{"formula": "ScAlB₂O₆", "sg": "R3̄", "xc": "HSE06 hybrid DFT", "calculated smallest direct gap [eV]": 6.75}